Simulation summary

rVV10 run on RaGa2Br6 in R3, #146 finished: lowest optical phonon at the zone centre (negative if imaginary) = 26.36 cm⁻¹
PET-MAD-S 1.6 (machine-learned potential) run on ZnTe (zinc telluride) in P6_422, #181 finished: lowest optical phonon at the zone centre (negative if imaginary) = 54.24 cm⁻¹
DFT (r2SCAN) run on LaTi2PdRh in I4mm finished: lowest optical phonon at the zone centre (negative if imaginary) = 100.9 cm⁻¹
DFT (r2SCAN) run on Nb4CN in Cmmm, #65, with the lattice vectors of Hf4CN finished: lowest optical phonon at the zone centre (negative if imaginary) = -43.62 cm⁻¹
hybrid DFT (HSE06) run on Li2InAlSeS3 in P1, +1.6% biaxial strain in the (001) plane, other dimensions held finished: lowest optical phonon at the zone centre (negative if imaginary) = 92.23 cm⁻¹
PET-OMAD-S (machine-learned potential) run on Cu2InAlTe2Se2 in P1, #1 finished: lowest optical phonon at the zone centre (negative if imaginary) = 53.01 cm⁻¹
PET-MAD-S 1.6 (machine-learned potential) run on Rb2HgF5 in P4/mmm, #123 finished: lowest optical phonon at the zone centre (negative if imaginary) = 37.84 cm⁻¹
MACE-MPA-0 (machine-learned potential) run on WHfNbO6 in P1, #1, with the lattice vectors of WHfTiO6 finished: lowest optical phonon at the zone centre (negative if imaginary) = 50.84 cm⁻¹